{"formula": "Pt2InSn2", "sg": "P63/mmc", "xc": "r2SCAN", "remark": "metallic, and in good metals electrons carry most of the heat", "bulk/shear modulus ratio": 3.07, "longitudinal wave speed cL [km s⁻¹]": 3.85, "S-wave velocity VS [km s⁻¹]": 1.84, "mean sound speed [km s⁻¹]": 2.06, "Debye temperature θD [K]": 221, "minimal lattice thermal conductivity (k_min) [W/mK]": 0.54}
{"formula": "monoclinic Nb7Se12", "sg": "C2/m", "xc": "r2SCAN+rVV10", "remark": "metallic, and in good metals electrons carry most of the heat", "bulk/shear modulus ratio": 1.94, "longitudinal wave speed cL [km s⁻¹]": 3.89, "S-wave velocity VS [km s⁻¹]": 2.15, "mean sound speed [km s⁻¹]": 2.40, "Debye temperature θD [K]": 257, "minimal lattice thermal conductivity (k_min) [W/mK]": 0.59}
{"formula": "spinel Sc2CdSe4", "xc": "r2SCAN+rVV10", "bulk/shear modulus ratio": 3.20, "longitudinal wave speed cL [km s⁻¹]": 4.41, "S-wave velocity VS [km s⁻¹]": 2.07, "mean sound speed [km s⁻¹]": 2.33, "Debye temperature θD [K]": 237, "minimal lattice thermal conductivity (k_min) [W/mK]": 0.55}
{"formula": "hexagonal Ga3IrSr2", "sg": "P63/mmc", "xc": "r2SCAN", "remark": "metallic, and in good metals electrons carry most of the heat", "bulk/shear modulus ratio": 1.45, "longitudinal wave speed cL [km s⁻¹]": 4.04, "S-wave velocity VS [km s⁻¹]": 2.42, "mean sound speed [km s⁻¹]": 2.68, "Debye temperature θD [K]": 288, "minimal lattice thermal conductivity (k_min) [W/mK]": 0.65}
{"formula": "orthorhombic Pd2Rh3Nb3", "sg": "Immm", "xc": "r2SCAN", "remark": "metallic, and in good metals electrons carry most of the heat", "bulk/shear modulus ratio": 2.76, "longitudinal wave speed cL [km s⁻¹]": 5.61, "S-wave velocity VS [km s⁻¹]": 2.77, "mean sound speed [km s⁻¹]": 3.11, "Debye temperature θD [K]": 373, "minimal lattice thermal conductivity (k_min) [W/mK]": 1.0}
{"formula": "Ba2FeO4", "sg": "I4/mmm", "xc": "r2SCAN+U", "remark": "metallic, and in good metals electrons carry most of the heat", "bulk/shear modulus ratio": 2.10, "longitudinal wave speed cL [km s⁻¹]": 5.18, "S-wave velocity VS [km s⁻¹]": 2.79, "mean sound speed [km s⁻¹]": 3.12, "Debye temperature θD [K]": 376, "minimal lattice thermal conductivity (k_min) [W/mK]": 0.98}
{"formula": "tetragonal AgPd9La2", "sg": "P4/mmm", "xc": "r2SCAN", "remark": "metallic, and in good metals electrons carry most of the heat", "bulk/shear modulus ratio": 3.43, "longitudinal wave speed cL [km s⁻¹]": 4.07, "S-wave velocity VS [km s⁻¹]": 1.86, "mean sound speed [km s⁻¹]": 2.10, "Debye temperature θD [K]": 241, "minimal lattice thermal conductivity (k_min) [W/mK]": 0.64}
{"formula": "trigonal Mn2EuP2", "sg": "P-3m1", "xc": "r2SCAN", "bulk/shear modulus ratio": 1.22, "longitudinal wave speed cL [km s⁻¹]": 4.85, "S-wave velocity VS [km s⁻¹]": 3.03, "mean sound speed [km s⁻¹]": 3.34, "Debye temperature θD [K]": 367, "minimal lattice thermal conductivity (k_min) [W/mK]": 0.83}
{"formula": "rhombohedral GaRhCo2Sc4", "sg": "R-3m", "xc": "r2SCAN", "remark": "metallic, and in good metals electrons carry most of the heat", "bulk/shear modulus ratio": 1.71, "longitudinal wave speed cL [km s⁻¹]": 5.68, "S-wave velocity VS [km s⁻¹]": 3.26, "mean sound speed [km s⁻¹]": 3.62, "Debye temperature θD [K]": 420, "minimal lattice thermal conductivity (k_min) [W/mK]": 1.0}
{"formula": "triclinic Ti8MgO16", "sg": "P1", "xc": "r2SCAN+U", "bulk/shear modulus ratio": 2.11, "longitudinal wave speed cL [km s⁻¹]": 7.73, "S-wave velocity VS [km s⁻¹]": 4.16, "mean sound speed [km s⁻¹]": 4.65, "Debye temperature θD [K]": 625, "minimal lattice thermal conductivity (k_min) [W/mK]": 1.8}
{"formula": "monoclinic Bi4In2SrBa2", "sg": "C2/m", "xc": "r2SCAN+rVV10", "remark": "metallic, and in good metals electrons carry most of the heat", "bulk/shear modulus ratio": 1.98, "longitudinal wave speed cL [km s⁻¹]": 2.61, "S-wave velocity VS [km s⁻¹]": 1.43, "mean sound speed [km s⁻¹]": 1.60, "Debye temperature θD [K]": 144, "minimal lattice thermal conductivity (k_min) [W/mK]": 0.28}
{"formula": "monoclinic Rh3Dy2Si5", "sg": "C2/c", "xc": "r2SCAN", "remark": "metallic, and in good metals electrons carry most of the heat", "bulk/shear modulus ratio": 2.15, "longitudinal wave speed cL [km s⁻¹]": 5.71, "S-wave velocity VS [km s⁻¹]": 3.06, "mean sound speed [km s⁻¹]": 3.42, "Debye temperature θD [K]": 402, "minimal lattice thermal conductivity (k_min) [W/mK]": 1.0}